At the r²SCAN level, P as a dilute alloying solute in LaIrSi₃ (space group I4mm, No. 107) shows a phosphorus heat of solution of -0.84 eV, a P solution enthalpy at saturation of 0.53 eV, a misfit volume of P of 0.5 Å^3 and an excess of the dissolution enthalpy at saturation over its element-referenced value of 1.37 eV. At the the study of doping limits (r2SCAN+rVV10, against HSE06's band edges) level, Ag4ZrSe4 (space group I-42m) shows an n-type doping limit below the CBM of 0.68 eV and a Fermi-level limit for hole doping, measured upward from the top of the valence band of 0.44 eV. At the r2SCAN+rVV10 level, Nd₃SbTe₂ (space group Immm, No. 71) (remark: 4f moments left out) shows a net spin moment of 0.00 μB per atom. At the HSE06 level, Li₄CrO₅ (space group C2/c, No. 15) shows a computed smallest valence-to-conduction band separation at the same k-point of 2.63 eV.